Simulation summary

r²SCAN+rVV10 gives the reaction Mo(CO)6 → Mo(CO)5* + CO at a full inhibitor layer of HCOOH (bound by HCOOH + OH* → CHO2* + H2O; 4.1 per nm²), less one molecule per cell, on amorphous SiO2 with 4.1 OH per nm² (1.45 nm² cell) (remark: one patch of a glass that a learned potential made; the slab has a lower form) a TS bond length of the reacting Mo–O pair of 3.02 Å and a TS bond length of the reacting Mo–C pair of 3.16 Å.
r²SCAN+rVV10 gives the reaction Mo(CO)6 → Mo(CO)5* + CO at a full inhibitor layer of acetylacetone (enol) (bound by Hacac + OH* → C5H7O2* + H2O; 3.6 per nm²) on amorphous Al2O3 with 7.2×10¹⁴ OH/cm² (1.11 nm² cell) (remark: a surface atom is drawn up, over an unknown barrier; an unconfirmed saddle; one patch of a glass that a learned potential made; the slab has a lower form) a TS bond length of the reacting Mo–O pair of 2.73 Å and a TS bond length of the reacting Mo–C pair of 2.85 Å.